Na3Ca2NpSe6 (C2/m) by r2SCAN+rVV10 => hole effective mass at 2 degrees from the crystallographic a direction 2.2 m_0, hole effective mass mh* at 2° from the (001) normal 11 m_0, effective mass of holes in the b direction 13 m_0
Cu1 O4 Se1 (No. 20) by r2SCAN shifted to the HSE06 gap => n (E ∥ a, λ = 589 nm) 1.76, refractive index along the b axis at 589 nm 1.85, nc(589 nm) 1.81